compound; symmetry; method; result
monoclinic Bi₂InPd₇Sb₂; C2/m, No. 12; r2SCAN; "n(Sb 5p) per atom summed over filled states 3.2; DOS-weighted average of E − EF over occupied Sb 5p states -3.36 eV"
La4PtTe3; Cmmm; r²SCAN+rVV10; "n(La 5d) per atom summed over filled states 2.1; DOS-weighted average of E − EF over occupied La 5d states -2.66 eV; n(La 4f) per atom summed over filled states 0.2; DOS-weighted average of E − EF over occupied La 4f states -2.46 eV; n(Pt 5d) per atom summed over filled states 8.9; DOS-weighted average of E − EF over occupied Pt 5d states -3.48 eV"
rhombohedral Ni₂LaSi; R-3m, No. 166; r2SCAN; "n(Si 3p) per atom summed over filled states 3.2; DOS-weighted average of E − EF over occupied Si 3p states -3.51 eV"
HfCu7Al5; Imm2; r2SCAN; "n(Hf 5d) per atom summed over filled states 3.3; DOS-weighted average of E − EF over occupied Hf 5d states -2.32 eV; n(Cu 3d) per atom summed over filled states 9.7; DOS-weighted average of E − EF over occupied Cu 3d states -3.62 eV; n(Al 3p) per atom summed over filled states 2.5; DOS-weighted average of E − EF over occupied Al 3p states -3.96 eV"